DFT results

clean monoclinic HfO2(-111) surface, N atom (in C4H12HfN2; bonded to 2 C and Hf) of the adsorbed product of the step Hf(NMe2)3* → Hf(NMe2)2* + NMe2* (earlier: Hf(NMe2)4 dissociates at its bond to NMe2), coverage 0.76 per nm² by r²SCAN+rVV10 (remark: the product may have lower forms) => N–C bond length 1.45 Å, N–Hf bond length 2.03 Å, height above the topmost non-hydrogen atom of the adsorbate-free surface 3.2 Å
Ir(111), with a quarter layer of O in fcc hollows (2×2), N atom (in C4H12N2Si; bonded to 2 C and Si) of reacted SiH2(NMe2)2 (split into C4H12N2Si (on Ir and O), H (on O) and H (on Ir)), coverage 0.98 per nm² by r²SCAN+rVV10 (remark: other products may be lower) => N–C bond length 1.45 Å, N–Si bond length 1.71 Å, height above the topmost non-hydrogen atom of the adsorbate-free surface 2.4 Å
bare AlN(10-10), N atom (bonded to 2 C and Si, and to Al of the surface) of intact adsorbed SiH3(NiPr2), coverage 1.08 per nm² by r²SCAN+rVV10 (remark: at best metastable, as a reacted form is lower) => N–C bond length 1.53 Å, N–Si bond length 1.79 Å, adsorbate–surface N–Al bond length 2.21 Å, height above the topmost non-hydrogen atom of the adsorbate-free surface 2.2 Å
hydroxylated bixbyite Y2O3(111), with 3.1 bridging OH per nm², N atom (in C6H18N3Ti; bonded to 2 C and Ti, and to Y of the surface; one of 2 alike) of the adsorbed product of the step O-H* + Ti(NMe2)4 → O-Ti(NMe2)3* + HNMe2, coverage 0.52 per nm² by r²SCAN+rVV10 (remark: the product may have lower forms) => N–C bond length 1.47 Å, N–Ti bond length 1.99 Å, adsorbate–surface N–Y bond length 2.68 Å, height above the topmost non-hydrogen atom of the adsorbate-free surface 1.3 Å